DFT results

Within GAM, a (100) slab of La3As2S in Immm, No. 71 (8.5 Å slab) is found to have a work function Φ of 2.7 eV.
The (110) surface of TiTaWRu in P4mm (13.3 Å film) was studied in HSE06, where its work function Φ equals 4.6 eV.
A (010) slab of Pd2B in Pnnm, No. 58 (12.7 Å slab) was studied in optB88-vdW, where its work function Φ equals 4.6 eV.
Within HSEsol, the (110) surface of HfZrAuAg in P4mm (4.9 Å film) is found to have a work function Φ of 4.2 eV.
Within r²SCAN, a (10-10) film of Sc2InN (about 14 Å thick (on the ordered crystal's own axes), with Al for the outermost In) is found to have a work function Φ of 3.4 eV.
Within vdW-DF-cx, a (11-20) slab of SrLaIr2Ga2 in P-3m1, No. 164 (8.6 Å slab) is found to have a work function Φ of 2.6 eV.
A (110) slab of Ru4AuAl5 in P4/mmm, No. 123 (8.6 Å slab) was studied in LDA, where its work function Φ equals 4.9 eV.
Within r2SCAN+D3(BJ), a (0001) slab of hexagonal close-packed Ba (10.7 Å slab) is found to have a work function Φ of 2.3 eV. As measured, Ba (bcc, Im-3m) has a work function of 2.49 eV (polycrystal).
The (311) surface of fluorite-type PtSn2 in Fm-3m (9.7 Å film) was studied in r2SCAN+rVV10, where its work function Φ equals 4.6 eV.
A (100) slab of La3PdGe3 in Imm2, No. 44 (10.6 Å slab) was studied in BEEF-vdW, where its work function Φ equals 3.2 eV.
Within r²SCAN, a (010) slab of Ba2Au6AgZn in C2/m, No. 12 (10.3 Å slab) is found to have a work function Φ of 4.0 eV.
Within LDA, a (010) slab of CrGa2Sb2 in Ibam, No. 72 (17.5 Å slab) is found to have a work function Φ of 4.5 eV.
Within r²SCAN, a (010) slab of Ni5Al (film thickness ~11 Å, {110}-oriented with respect to the parent cubic axes, Cu in place of the outermost Ni) (remark: doubtful) is found to have a work function Φ of 4.5 eV.
Within vdW-DF-cx, a neutral vacancy on the Te sublattice (VTe) in a sheet of Ti2SiAsTe2 (24-site supercell) (remark: doubtful) is found to have a work function Φ of 4.7 eV.
The (100) surface of FeRh2Sn in I4/mmm (8.2 Å film) was studied in LDA, where its work function Φ equals 4.9 eV.
Within SOGGA, the (101) surface of ScCr2Ga4 in I4/mmm (3.9 Å film) is found to have a work function Φ of 4.5 eV.
Within r2SCAN+D3(BJ), a (110) slab of TiPdSi in Pnma, No. 62 (4.8 Å slab) is found to have a work function Φ of 4.5 eV.
A (010) slab of Au3In2Bi in Cmcm, No. 63 (11.5 Å slab) was studied in GGA-PBEsol, where its work function Φ equals 4.1 eV.
Within rev-vdW-DF2, a (10-10) slab of ZrNiAuAl (≈11 Å thick, Au → Pd substitution at the outermost Au sites) is found to have a work function Φ of 4.0 eV.
The (11-20) surface of MgZr2N in R3m (4.9 Å film) was studied in r2SCAN+rVV10, where its work function Φ equals 3.4 eV.
Within LDA, a (110) slab of IrCu (~8 Å slab cut parallel to {110} of the tetragonal parent structure, with Ag occupying the outermost Cu sites) is found to have a work function Φ of 5.4 eV.
A (100) slab of Hf2NiZnN in P4/nmm, No. 129 (6.8 Å slab) was studied in HSE06, where its work function Φ equals 3.7 eV.
A (010) slab of Sr2Pt2In in C2/c, No. 15 (11.9 Å slab) was studied in vdW-DF2, where its work function Φ equals 2.5 eV.
Within r²SCAN, a (100) slab of SrCu2AsSb in P4/nmm, No. 129 (4.4 Å slab) is found to have a work function Φ of 3.9 eV.